First-principles data

Crystal  Space group  Case  Theory  Result
Ti₂La₃N₃O₄  I-4m2  -4.5% (001) biaxial strain, out-of-plane dimension fixed  DFT-PBE  electron effective mass 0.38 m_e
ZrCoBi  F-43m  -1.5% uniaxial strain along [001], other dimensions held  DFT-PBEsol  computed smallest direct gap 1.726 eV